Simulation summary

Task: estimate the r2SCAN+rVV10 result for MgHf$_3$S$_6$ (space group I4$_1$/amd).
Answer: plasma frequency along the a axis 2.34 eV, ω$_p$,b 2.34 eV, plasma frequency along the c axis 2.34 eV and max. eigenvalue of the ω$_p$ tensor 2.34 eV

Q: What does r2SCAN+rVV10 give for AlGe$_3$O$_8$ (space group Cmmm)?
A: The net spin moment is 0.0 μB/atom.

Task: estimate the r²SCAN result for a (010)-oriented surface of orthorhombic In$_2$W$_3$O$_{12}$.
Answer: surface energy γ 0.7 J/m2

Task: estimate the r2SCAN+U result for Na$_4$WO$_5$ (space group P$\bar{1}$).
Answer: net spin moment 0.0 μB/atom

Task: estimate the HSE result for CuBe$_2$BS$_4$ (space group I$\bar{4}$2m) (temperature: 300).
Answer: lattice thermal conductivity (LTC) along the highest-LTC direction, HSE06-BTE, 300 K 22.31 W m-1 K-1, HSE06-BTE average κ$_{lat}$ at room temperature with no isotope scattering 21.66 W m-1 K-1, relative weight of the four-phonon channel in the scattering of phonons that carry heat, from HSE06-based Boltzmann transport at room temperature 6.0 %, mean free path above which phonons carry half of the heat at room temperature (Boltzmann transport, HSE06) 202.4 nm, BTE-calculated a-axis lattice thermal conductivity κ$_L$ at room temperature at the HSE06 level 20.72 W m-1 K-1 and phononic thermal conductivity κ$_{ph}$ parallel to the crystallographic b axis at room temperature from the BTE at the HSE06 level 20.72 W m-1 K-1

Q: What does r²SCAN give for a (111)-oriented surface of LiTl$_2$GaF$_6$ (space group Fm$\bar{3}$m)?
A: The E$_{vac}$ − E$_{VBM}$ is 6.2 eV.

Task: estimate the r2SCAN+rVV10 result for Rb$_{12}$Ag$_3$O$_5$ (space group P321).
Answer: volume 28 A^3/atom

Task: estimate the r²SCAN result for LiCa$_4$InAs$_4$ (space group P2$_1$).
Answer: compression modulus 44 GPa

Q: What does r2SCAN+DMFT at 600 K with no U on the anions give for LiNi$_3$O$_4$ (space group Pm$\bar{3}$m) (double counting: following, bands: r2scan, kelvin: 600, wavelength: 5000)?
A: The theoretical paramagnetic-state gap in the dynamical mean-field theory calculation of optical properties is 0.0 eV, the DMFT reflectance at 5000 nm is 78 %, the α(5000 nm) from DMFT is 19.4 per μm, the optical spectral weight ratio SW_DMFT/SW_band (0.5 eV cutoff) is 17 %, the solar-weighted absorptance of a smooth, flat surface from dynamical mean-field theory is 60 % and the visible light transmittance of a 10 nm metal film (DMFT) is 70 %.

Q: What does r2SCAN+rVV10 give for Sr$_4$ONH$_2$ (space group R$\bar{3}$m)?
A: The E$_f$ is -1.2 eV atom⁻¹.

Task: estimate the r²SCAN result for VWRu$_4$CuGe (space group P4/mmm).
Answer: volumetric mass density 11.87 g/cc, signed distance to the hull of all other phases (positive above) 64 meV per atom, atomization energy per atom 5.86 eV atom⁻¹ and electronic DOS g(E$_F$) 0.14 per eV per atom

Task: estimate the r²SCAN result for Hf$_2$SiAsTe$_2$ (space group P$\bar{4}$m2).
Answer: net spin moment 0.0 μB/atom

Task: estimate the r²SCAN result for a (010)-oriented surface of Cu$_2$SiTe$_3$ (space group Cc).
Answer: surface energy γ 0.4 J/m2

Q: What does r²SCAN give for ScZr$_3$Ru$_4$ (space group Im$\bar{3}$m) (spin-orbit: if heavy)?
A: The ρ$_{ph}$(300 K) along the best-conducting direction (r2SCAN, SOC-corrected where applicable) is 3.86 micro-ohm cm, the r2SCAN electrical resistivity anisotropy ratio (max/min, including any SOC correction) is 1.00, the ρ$_{ph}$(77 K) from Ziman's formula (r2SCAN, with any SOC correction) is 0.52 micro-ohm cm, the d ln ρ$_e$-ph/dT at room temperature (r2SCAN, SOC-corrected where applicable) is 0.370 % per K, the τ$_{Drude}$(300 K) is 45.6 fs and the unscreened plasma frequency ω$_p$ from the r²SCAN functional is 5.27 eV.

Task: estimate the HSE result for WSiP$_3$ (space group P6$_3$/mmc).
Answer: theoretical band-gap energy 0.8 eV

Task: estimate the r²SCAN result for CsRbHg$_2$Cd$_4$Te$_7$ (space group Cmm2).
Answer: volume 37 A^3/atom

Q: What does r²SCAN give for ordered GeSe$_{0.2}$S$_{0.8}$ (space group R3m)?
A: The shear modulus is 16 GPa and the Young's modulus is 40 GPa.

Task: estimate the PBEsol, with HSE06's band energies result for SiP (space group P42/m) (carriers: holes).
Answer: μ$_p$ along the axis of maximum hole mobility, from full matrix elements 550 cm² V⁻¹ s⁻¹, μ$_h$ ⊥ c (tetragonal, trigonal or hexagonal) 550 cm² V⁻¹ s⁻¹, c-axis hole mobility (tetragonal, trigonal or hexagonal crystal) 290 cm² V⁻¹ s⁻¹, p-type weighted mobility μ$_p$(m$_d$*/m$_0$)^(3/2) 140 cm² V⁻¹ s⁻¹, hole transport lifetime τ$_{tr}$ 100 fs and thermopower magnitude at a hole density of 10¹⁸ cm⁻³ from the same model 350 μV/K

Q: What does phonons alone in r2SCAN, at 300 K give for Mg$_3$Al$_{13}$O$_2$ (space group P$\bar{3}$m1)?
A: The electron MFP at room temperature (r²SCAN, incl. SOC correction if any) is 12.9 nm and the intrinsic (phonon-limited) resistivity ρ at room temperature is 7.72 micro-ohm cm.

Q: What does r2SCAN+rVV10 give for InBi3 (space group P-3m1)?
A: The shear modulus is 14 GPa and the Young's modulus is 36 GPa.

Task: estimate the GGA-PBEsol result for a (1$\bar{1}$0)-oriented surface of Sc$_7$Ti$_4$N$_{12}$ (space group P$\bar{1}$).
Answer: work function φ 3.7 eV

Q: What does r2SCAN+rVV10 give for K$_4$Sr$_{28}$Sn$_{11}$Bi$_{28}$ (space group P23)?
A: The E$_f$ is -0.8 eV atom⁻¹.

Q: What does r²SCAN give for K$_3$LiGeO$_4$ (space group Pbca)?
A: The compression modulus is 49 GPa.

Task: estimate the Boltzmann equation in PET-MAD, on a structure that the potential relaxed and DFT didn't result for MgAlON (space group R3m) (temperature: 300, grain: 20).
Answer: isotropic average of the lattice thermal conductivity κ$_l$ at room temperature from MLP-based BTE calculations 120.39 W m-1 K-1, maximum directional lattice thermal conductivity κ$_{lat}$ at room temperature (BTE with MLIP force constants) 135.55 W m-1 K-1, LTC in the most thermally resistive direction at room temperature from the phonon Boltzmann equation with MLIP force constants 90.07 W m-1 K-1, ratio of κ$_L$ along the most conductive direction to that along the least conductive at room temperature (Boltzmann transport, ML interatomic potential) 1.50, Tr(κ$_L$)/3 of the isotope-pure crystal at room temperature from the phonon Boltzmann equation with an ML interatomic potential 131.58 W m-1 K-1 and MLIP-BTE average phonon linewidth normalized by frequency at room temperature 0.27 %